First-principles data

When the (110) surface of La2RuN3 in Immm is calculated with DFT-r2SCAN, the E_surf is 1.1 J/m². We ran r2SCAN+U+rVV10 on CuTcO4(10-12) in P6_3mc (remark: may be polar) and found that its E_surf is 0.5 J/m². We ran DFT-r2SCAN on Na2SiS3(100) in Cmc2_1 and found that its E_surf is 0.2 J/m². We ran DFT-r2SCAN on the (31-2) surface of Zr5CN4 in C2/m and found that its E_surf is 1.6 J/m². We ran DFT-r2SCAN on CuMnS2(31-1) in Cm and found that its E_surf is 0.6 J/m². When InHf3N2(10-10) in P6_3/mmc is calculated with DFT-r2SCAN, the E_surf is 1.7 J/m². We ran DFT-r2SCAN on Mn3Co(112) in P4/mmm and found that its E_surf is 2.1 J/m². When ordered In0.5GaAl0.5O3(100) in C2/c is calculated with DFT-r2SCAN, the E_surf is 1.2 J/m².